First-principles data

Formula  Symmetry  Case  Method  Remark  Largest atomic shift in the host crystal [Å]
Nb4Ru  P-1  neutral H interstitial, 35-atom cell  r2SCAN meta-GGA  -  0.067
CaCu₇O₁₂  Im3̄  neutral H interstitial defect, 40-atom cell  r2SCAN meta-GGA  -  0.152
CsSnGaF₆  P1  neutral H interstitial defect, 27-atom cell  GGA-PBEsol  -  0.284
Zr2ZnSi  Amm2  neutral Si vacancy, 28-atom cell  r2SCAN meta-GGA  -  0.100
LaRu₂In₂B  P4/mmm  neutral He interstitial defect, 24-atom cell  r2SCAN meta-GGA  -  0.103
Mo₄S₃Se₂Te₃  Pm  neutral O interstitial defect, 24-atom cell  r2SCAN+rVV10  -  0.617
Rb2SeF4Br2  I4/mmm  neutral Se interstitial, 36-atom cell  r2SCAN meta-GGA  -  1.642
Nb₈RhCo₂Sb₄  I4̄2m  neutral Rh antisite on the Nb site, 30-atom cell  r2SCAN meta-GGA  -  0.070
Hf₄SnGe  P4/mcc  neutral H interstitial defect, 24-atom cell  r2SCAN meta-GGA  -  0.051
In₆N₅As  Cm  neutral vacancy on the In sublattice (site 3 of 4), 36-atom cell  r2SCAN meta-GGA  -  3.269
SrLaPSe  R3m  neutral interstitial Sr, 28-atom cell  GGA-PBEsol  -  0.417
Si2C  I-4m2  neutral Si vacancy (next to 2 C), 54-atom cell  r2SCAN meta-GGA  -  0.494
Li2HfF6  P-31m  neutral H interstitial, 27-atom cell  HSE06 hybrid DFT  doubtful: the cell, or its vacuum, may be too small for this result  0.413
ZnP₂O₄H₄  Pmma  neutral interstitial P, 44-atom cell  r2SCAN+D3(BJ)  -  1.476
Ag₂PbMnCl₆  R3̄  neutral interstitial Cl, 30-atom cell  r2SCAN meta-GGA  -  2.429
YNi4Zn8  C2/m  neutral N interstitial, 26-atom cell  r2SCAN meta-GGA  -  0.183
Hf₆NbC₇  R3̄m  neutral interstitial C, 42-atom cell  r2SCAN meta-GGA  -  0.610
Zr₆Pb₂O  P4/mnc  neutral vacancy on the Zr sublattice (site 1 of 2), 36-atom cell  r2SCAN meta-GGA  -  0.070
MgNi₄O₈  R3̄m  neutral interstitial O, 26-atom cell  r2SCAN meta-GGA  -  0.121
Y8SiTe3Se3  R-3m  neutral Si interstitial, 30-atom cell  r2SCAN meta-GGA  -  4.140
Ca₂MnNi₄As₃  P4̄m2  neutral H interstitial defect, 30-atom cell  r2SCAN meta-GGA  not the ground state  0.113
CaYPd₆  P6̄m2  neutral interstitial Y, 24-atom cell  r2SCAN meta-GGA  -  2.603
In₂TeSe  P3̄m1  neutral Xe interstitial defect, 32-atom cell  r2SCAN+D3(BJ)  -  2.481
Cs2NaTlF6  Fm-3m  neutral Na interstitial, 40-atom cell  r2SCAN meta-GGA  -  0.468
MgZn₂SeTe₂  P3m1  neutral H interstitial defect, 24-atom cell  r2SCAN meta-GGA  -  0.651
MoSTe  P3m1  neutral H interstitial, 36-atom cell  r2SCAN+rVV10  -  0.053
AuCu2GaTe4  I-42m  neutral Au interstitial, 32-atom cell  r2SCAN meta-GGA  -  2.427
Hf2TaMoSi2  Pmc21  neutral Ta interstitial, 24-atom cell  r2SCAN meta-GGA  -  2.276
Ge₃Si₂  Imm2  neutral interstitial Ge, 30-atom cell  r2SCAN meta-GGA  -  0.171
MgCd₃S₃Se  Pm  neutral H interstitial defect, 32-atom cell  r2SCAN meta-GGA  -  1.073
AgS2  Cc  neutral S vacancy (site 4 of 4), 36-atom cell  r2SCAN meta-GGA  -  0.801
CuMnSnSe₄  Imma  neutral Ne interstitial defect, 28-atom cell  r2SCAN meta-GGA  -  0.244